With hybrid DFT (HSE06), we obtain for SrMgO2 (P4/nmm) a calculated E_g of 4.75 eV.
With PBEsol+D3, we obtain for cadmium magnesium telluride (CdMg2Te3) (No. 9) a heat of formation of -0.62 eV per atom.
With PET-MAD-S 1.6 (machine-learned potential), we obtain for Cu2In2STe3 (No. 5) a G_VRH of 20.40 GPa, a Young's modulus (Voigt–Reuss–Hill average) of 54.10 GPa, an ω_max(Γ) of the simulation cell of 276.8 cm⁻¹, a Poisson's ratio ν_H in the Hill approximation of 0.326, an aggregate compressional wave velocity V_P of 3.699 km s⁻¹ and a polycrystalline shear wave velocity of 1.879 km s⁻¹.
With hybrid DFT (HSE06), we obtain for Ga3B2NAs4 (No. 160) an atomic volume of 16.6 Å³ per atom.